We ran PBE+D3(BJ) on a sheet of ZnSiCS [R3m] (3 layers) and found that its near-Fermi-level density of states (DOS, window half-width ≈ 0.2 eV) is 0.234 states/eV per atom.